| Compound | Space group | System | Method | Heat of formation [eV/atom] |
|---|---|---|---|---|
| Pb5CuCa2Li | P4/mmm | - | GGA-PBE | -0.17 |
| SnPb2C12ClF5 | P1 | no spin | r2SCAN+rVV10 | -0.98 |